According to optB88-vdW//r²SCAN+rVV10, the reaction [C2H3O2]* + Mo(NtBu)2(NMe2)2 → NMe2* + [C2H3O2]Mo(NtBu)2(NMe2) (Mo(NtBu)2(NMe2)2 = bis(tert-butylimido)bis(dimethylamido)molybdenum) at a full inhibitor layer of acetic acid (bound by AcOH + NH2* → C2H3O2* + NH3; 4.3 per nm²), less one molecule per cell, on a-Si<sub>3</sub>N<sub>4</sub> surface bearing 4.3 NH<sub>2</sub> groups and 4.3 NH groups per nm² (slab cell with a surface area of 1.16 nm²) (remark: not checked against measurements; its edge-sharing tetrahedra may be unusually reactive; one patch of a glass that a learned potential made; the slab has a lower form) has a reaction energy with the products still adsorbed, referenced to the separated reactants of -1.27 eV and an overall reaction energy, separated reactants to separated products of -0.31 eV.

According to ωB97M-V/SMD//B3LYP-D4 with no outer waters, the aqueous equilibrium [Cu(H2O)6]²⁺ + SO3²⁻ ⇌ [Cu(SO3)(H2O)3] + 3 H2O (ligand, in any protonation state: sulfite) (remark: this method missed its lab check; the method's mean absolute error on like measurements is 8.1 log units) has a log10 of the stability constant at 25 °C of 20.8 and a standard Gibbs free energy change for the reaction at 25 °C of -118.6 kJ/mol.

At the r²SCAN + T-matrix and Boltzmann transport level, an iodine atom occupying a carbon lattice site in 3C-SiC (F-43m, cubic) (defect charge +3, concentration 1e20 cm⁻³, carrier-phonon scattering not included) (remark: this method missed its lab check on dopants that give free carriers; the defect's scattering is probably a little low) shows a ⟨τ<sub>ph</sub>-def⁻¹⟩ at 2 THz (IFC perturbation only) of 0.11 ns⁻¹, a ⟨τ<sub>ph</sub>-def⁻¹⟩ at 3 THz (IFC perturbation only) of 0.62 ns⁻¹, a ⟨τ<sub>ph</sub>-def⁻¹⟩ at 4 THz (IFC perturbation only) of 2.4 ns⁻¹, a ⟨τ<sub>ph</sub>-def⁻¹⟩ at 6 THz (IFC perturbation only) of 27 ns⁻¹, a ⟨τ<sub>ph</sub>-def⁻¹⟩ at 8 THz (IFC perturbation only) of 190 ns⁻¹ and a ⟨τ<sub>ph</sub>-def⁻¹⟩ at 12 THz (IFC perturbation only) of 110 ns⁻¹.

At the DFT (r2SCAN) level, a Zn atom (bonded to 4 O; 2.53 Å from the defect) at interstitial H (charge -1; as H on metal; nearest metals Ga at 1.8 Å, In at 2.0 Å, Zn at 2.5 Å, In at 3.1 Å and Ga at 3.2 Å) in amorphous In-Ga-Zn oxide (In:Ga:Zn = 2:1:1) (remark: such values missed their lab check; a learned potential made the glass; usually not the lowest form at this charge) shows a C_Q(⁶⁷Zn) of 34.0 MHz and a η<sub>Q</sub> of 0.47.

At the ωB97M-V/C-PCM//B3LYP-D4 level, the aqueous cleavage of the Si-O bond of Si(OH)3-OSiH3 (a cluster model of SiO2) by HF (4 further explicit waters, etchant at 1 mol/L, associative path) (remark: this method missed its lab check; the change with temperature is unreliable) shows a decadic logarithm of the Eyring–Polanyi rate per bond in s⁻¹ at 80 °C with etchant at 1 mol dm⁻³ of 0.8.

According to rev-vdW-DF2//r²SCAN+rVV10, the reaction [C4H10O2Si]H* + MoO2Cl2 → [C4H10O2Si]MoO2Cl* + HCl at a full inhibitor layer of butyltrihydroxysilane (bound by Si(nBu)(OH)3 + H* → SiC4H11O2* + H2O; 2.8 per nm²), less one molecule per cell, on amorphous SiO<sub>2</sub> with 4.1 OH/nm² (slab cell with a surface area of 1.45 nm²) (remark: not checked against measurements; one patch of a glass that a learned potential made; the slab has a lower form) has a reaction energy with the products still adsorbed, referenced to the separated reactants of -0.57 eV.

At the ωB97M-V//PBE0-D3(BJ) level, gaseous WOCl4 (10 Pa partial pressure, N<sub>2</sub> buffer gas at 100 Pa) (remark: not checked against measurements) shows a log10 of the equilibrium fraction of formula units present as monomers at 100 °C of 0.0, a log10 of the equilibrium fraction of formula units present as monomers at 200 °C of 0.0, a log10 of the equilibrium fraction of formula units present as monomers at 300 °C of 0.0 and a log10 of the equilibrium fraction of formula units present as monomers at 400 °C of 0.0.

At the DFT (r2SCAN) level, an O atom (neighbours Ga at 1.85 Å (which has 4 O), Ga at 1.87 Å (4 O), Ga at 1.88 Å (3 O); 3.3 Å from the defect) at an O vacancy holding one H (charge 0; as H on metal; the missing O was bonded to 3 Ga; nearest metals Ga at 1.7 Å, Ga at 1.7 Å, Ga at 2.0 Å, Ga at 3.3 Å and Zn at 3.4 Å) in amorphous Ga-Zn mixed oxide with a molar Ga-to-Zn ratio of 2:1 (remark: a learned potential made the glass; this form is never the stable one in HSE06) shows an integrated s spin density within the atom's PAW sphere of 0.005 electrons and a l = 1 projected spin population in the atom's PAW augmentation sphere of 0.025 electrons.

According to ωB97X-D3(BJ), gaseous CoHCl (name: chlorohydridocobalt) has a ZPE of 0.180 eV.

At the a collision-limit estimate on ωB97M(2)//PBE0-D3(BJ) level, the gas-phase reaction SeCl2 → SeCl + Cl (remark: not checked against measurements) shows a log10 of an upper bound on the high-pressure rate constant in s⁻¹ at 200 °C of -10.8, a log10 of an upper bound on the high-pressure rate constant in s⁻¹ at 300 °C of -6.2 and a log10 of an upper bound on the high-pressure rate constant in s⁻¹ at 400 °C of -2.9.

According to DD-r²SCAN, a missing hafnium atom in monoclinic HfO<sub>2</sub> (overall spin moment 1 μB when the defect charge is -3, 0 μB when it is -4) (remark: one charge is never the lowest (negative U); the carrier changes its orbital on the way; the host also self-traps holes; such barriers missed their lab check, and real ones can be far lower) has a Marcus barrier for hole capture in charge state -4 of 0.12 eV.

According to ωB97M-V//ωB97X-D3(BJ), gaseous W(NH2)2 (name: diamidotungsten) (remark: not checked against measurements) has an anion VDE of 0.92 eV.